Simulation summary

Within r2SCAN+D3(BJ)-ATM, a S-on-N substitution (S(N)) (next to 1 Ge and 2 Si) in orthorhombic GeSiN2O in Pmm2, #25 (1 in 16) is found to have a calculated max. energy gap near E_F of 1.294 eV and a calculated energy separation between the highest filled and lowest empty states of 1.294 eV.